Calculated properties

Formula & System & Method & Remark & Infrared intensity (per cell, field normal to the surface) [km/mol] \\
\hline
clean Si(001)-2×1 & band of the bend of SiH bonded to two Cl and Ge (the lower in wavenumber of 2 such; one mode per cell) at the reacting site after the step SiH2Cl2(g) → SiHCl2* + H* (at the two atoms of one dimer (bare Si and bare Ge)), 2.4 nm² cell & r²SCAN+rVV10 & not checked against measurements; this method's intensities are noisy on Si and Ge, and weak ones by twofold or more; the product may have lower forms & 93 \\